Computed values

interstitial H at the Σ9 (221)[1-10] symmetric tilt grain boundary in CsCl-type RuAl, 1.25 solute atoms per nm² by PBEsol + Landauer transport (remark: the same calculation in r2SCAN missed its lab check on pure metals' clean boundaries; may not be converged) → RA_doped − RA_clean 0.028 fΩ m², RA product 0.847 fΩ m², electron reflection coefficient R (mean) 53.9 %, Landauer–Büttiker conductance per unit area 0.6360 ×10¹⁵ S/m²
Ti substituting for Al at the Σ3 (111)[1-10] symmetric tilt grain boundary in CsCl-type NiAl, boundary loaded with 3.52 solute atoms per nm² by PBEsol + Landauer transport (remark: the same calculation in r2SCAN missed its lab check on pure metals' clean boundaries; may not be converged) → RA_doped − RA_clean 0.24 fΩ m², RA product 0.919 fΩ m², electron reflection coefficient R (mean) 49.9 %, Landauer–Büttiker conductance per unit area 0.5429 ×10¹⁵ S/m²
F solutes at the asymmetric Σ75 52.2° (3 -4 0)/(2 -11 10) interface in fcc Ir, lowest configuration found in the search, areal density 3.61 solute atoms/nm² by LAK + Landauer transport (remark: the same calculation in r2SCAN missed its lab check on pure metals' clean boundaries; the solute changed the boundary's structure) → RA_doped − RA_clean 0.151 fΩ m², RA product 0.767 fΩ m², average electron reflection coefficient, incident from the (3 -4 0) grain 60.7 %, average electron reflection coefficient, incident from the (2 -11 10) grain 60.1 %, Landauer–Büttiker conductance per unit area 0.7875 ×10¹⁵ S/m²
(21-31) twin boundary in hcp ruthenium containing aluminum impurities, substitutional (Ru replaced), solute loading 3.21 atoms per nm² by LAK + Landauer transport (remark: the same calculation in r2SCAN missed its lab check on pure metals' clean boundaries; may not be converged) → RA_doped − RA_clean 0.189 fΩ m², RA product 0.967 fΩ m², electron reflection coefficient R (mean) 59.5 %, Landauer–Büttiker conductance per unit area 0.6150 ×10¹⁵ S/m²